Br₂Cl₄Cs₂Zr (space group C2/m), neutral bromine vacancy (VBr), 36-atom supercell / vdW-DF-C09 / M_tot per cell 0.999 μB / maximum spin magnetic moment on a single atom 0.567 μB
SrCu2O3 (space group Cmmm), Ce substituting for Sr, 1 in 6 / PBEsol / ΔE_sub -2.01 eV
PTeY₂ (space group R3̄m), neutral phosphorus vacancy (VP), 28-atom supercell / r²SCAN / avg. 1NN radial relaxation around the defect (+ outward, − inward) 0.091 Å / maximum host-atom displacement 0.093 Å
ordered Ge₀.₂₅Si₀.₇₅ (space group Cmcm), substitutional carbon on the germanium site (CGe), 1-in-8 doping, with +2.4% equibiaxial strain parallel to (010) / vdW-DF-C09 / computed HOMO-LUMO energy gap ΔEHL 0.000 eV
orthorhombic lanthanum yttrium oxide (space group Pnma), (001) facet, t_film = 5.8 Å / HISS / computed band gap 4.89 eV
Ba₃InO₉Ti₂ (space group P3̄m1), neutral barium interstitial (Baᵢ), 30-atom supercell / HSE06 / M_tot per cell 0.000 μB / maximum spin magnetic moment on a single atom 0.000 μB
Au₂GaSr (space group P6₃/mmc), substitutional cadmium on the gold site (CdAu), 1/16 substitution / r²SCAN / density of states N(E) averaged over approximately EF ± 0.4 eV 0.448 states/eV per atom
Ni₃Pt₂ (space group I4/mmm), (110) facet, t_film = 3.8 Å / r2SCAN+rVV10 / magnetic moment per atom 0.71 Bohr magnetons per atom
C₄MoSi₂Ti₅ (space group P3m1), substitutional germanium on the silicon site (GeSi) (next to 3 Mo and 3 Ti), 1/8 substitution / MS1 / density of states N(E) averaged over approximately EF ± 0.4 eV 0.304 states/eV per atom
Rh₃V₂ (space group Immm), (001) facet, t_film = 20.6 Å / HSE06 (remark: doubtful: it includes the strain energy of another functional's geometry) / surface energy γ 2.20 J/m2
HfO₄V, (001) thin film, ~10 Å slab cut parallel to the {110} planes of the tetragonal parent structure / LDA / magnetic moment per atom 0.17 Bohr magnetons per atom
zinc metasilicate (space group Ibam), substitutional tin on the zinc site (SnZn), 1/8 substitution / PBEsol / lattice parameter a 9.588 Å / cell length b 10.55 Å / lattice parameter c 5.469 Å / mean distance between the dopant and its 4 nearest neighbours 2.261 Å / lattice volume change on a per-atom basis -1.440 %
As₁₀Au₃Ba₆Cu₉Zn₂ (space group C2), dopants close together / r²SCAN (remark: doubtful) / pair interaction energy E_int (negative values indicate attraction) -0.012 eV
Cu11Ga3 (space group Pm), Cd substituting for Ga (site 1 of 2), 1 in 6 / OFR2 / density of states N(E) averaged over approximately EF ± 0.4 eV 0.298 states/eV per atom
Sc2Mn3Al (space group R-3m) / PBEsol / computed band gap 0.00 eV
Ba2AgSi (space group R3m), (11-20) surface, 6.8 Å film / PBEsol / electron work function 2.64 eV
Hf₃Pd₅ (space group P4/mmm), (110) facet, t_film = 12.0 Å / mBEEF / electron work function 4.17 eV
AgRhSr₄ (space group C2/c) / PBEsol / compression modulus 24 GPa
MoS₃TaTe (space group Pm), substitutional chlorine on the sulfur site (ClS) (site 1 of 6), 1/12 substitution / rVV10 / density of states N(E) averaged over approximately EF ± 0.4 eV 0.499 states/eV per atom
Ge₂Ru₃Sc₃Si (space group P6̄2m), (101̄0) facet, t_film = 17.9 Å / vdW-DF2 (remark: doubtful: it includes the strain energy of another functional's geometry) / surface energy γ 1.43 J/m2
La2Pt3InGe4 (space group P-4m2), neutral La-on-Pt antisite (4-fold site), 30-atom cell / HSE06 / density of states N(E) averaged over approximately EF ± 0.4 eV 0.314 states/eV per atom
MgPb₂Se₃ (space group P3̄m1), neutral lead antisite on the selenium site (PbSe) (site 4 of 4), 48-atom supercell / r²SCAN / avg. 1NN radial relaxation around the defect (+ outward, − inward) 0.145 Å / maximum host-atom displacement 0.160 Å
Co₅NiPd₂ (space group R3m) / r²SCAN / density of states N(E) averaged over approximately EF ± 0.4 eV 0.953 states/eV per atom / spin polarization around the Fermi energy -69.77 % / maximum spin magnetic moment on a single atom 2.045 μB
CGe₃Si (space group C2/m), neutral carbon antisite on the silicon site (CSi), 30-atom supercell / r²SCAN / avg. 1NN radial relaxation around the defect (+ outward, − inward) -0.300 Å / maximum host-atom displacement 0.341 Å